| Compound | Symmetry | Case | Theory | Remark | Result |
|---|---|---|---|---|---|
| Tl₂O | #166 | freestanding sheet, layer count 1 | LDA | - | electron affinity χ 4.3 eV |
| ScZrSnC | #164 | - | r2SCAN | - | a-axis length 3.381 Å; lattice constant c 14.68 Å |
| Sr2PbO4-type Cd₂SnO₄ | - | - | DD-r2SCANH | - | theoretical band gap 2.8 eV |
| CoPtSe₄ | #12 | - | r2SCAN+rVV10 | - | a-axis length 11.86 Å; unit cell dimension b 3.626 Å; lattice constant c 6.304 Å; theoretical density 8.233 g/cc; average nearest-neighbour interatomic distance 2.397 Å; interaxial angle β in the conventional cell 122.0 degrees |
| RhCo₅Pt₂ | #139 | - | r2SCAN | - | a-axis length 5.339 Å; lattice constant c 7.137 Å |
| CaWO4 | C2/c | Re substituting for W, 1 in 4 | HSE06 | - | a-axis length 5.258 Å; lattice constant c 11.44 Å; average bond length at the dopant site (4 nearest neighbors) 1.778 Å; ΔV_atom/V_atom 0.132 % |
| YLuF₆ | #225 | neutral Yᵢ defect, calculated in a cell of 32 atoms | PBEsol | - | total spin moment ms of the cell 1 μB; maximum local spin moment 0.213 μB |
| RuPtAl₄ | #166 | Hg_{Al} defect (4-fold site), 1/16 substitution | r2SCAN | doubtful | substitutional energy 1.8 eV |
| AuAg₂S₂ | #139 | (101)-oriented surface, slab thickness = 7.2 Å | HSE06 | doubtful: it includes the strain energy of another functional's geometry | γ_surf 0.4 J/m² |
| Mg₄PdAu₂ | - | (0001) slab, thickness: approx. 15 Å, indexing: ordered cell | HSE06 | - | theoretical band gap 0.0 eV |
| orthorhombic LaYO₃ | - | Ba_{Y} defect, 1/8 substitution | HSE06 | - | theoretical largest spacing between adjacent energy levels near the Fermi level 3.685 eV; theoretical E_gap (HOMO-LUMO) 1.978 eV; total spin moment ms of the cell 1 μB; maximum local spin moment 0.502 μB |
| Ti₃B₄ | #71 | Fe_{Ti} defect (12-fold site), 6.67% Fe doping | HSE06 | - | near-Fermi-level density of states (DOS, window half-width ≈ 0.4 eV) 0.258 states/eV per atom; spin polarization around the Fermi energy 4.59 %; total spin moment ms of the cell 3.212 μB; maximum local spin moment 3.342 μB |